{"formula": "a-InGaZnO4 model prepared by cooling at 270 K/ps", "case": "Ga atom (bonded to 5 O; 3.51 Å from the defect) at an O vacancy holding one H (charge -1; as H on metal; the missing O was bonded to 1 In and 3 Zn; nearest metals In at 1.6 Å, In at 1.8 Å, Zn at 2.0 Å, Zn at 3.6 Å and In at 3.9 Å)", "xc": "r2SCAN meta-GGA", "remark": "such values missed their lab check; a learned potential made the glass; metals trap two of the electrons, and in HSE06 such forms are almost never as stable as charge +1; includes a lasting rearrangement of the glass", "quadrupole coupling C_Q of ⁷¹Ga [MHz]": -17.2, "field-gradient asymmetry η": 0.72}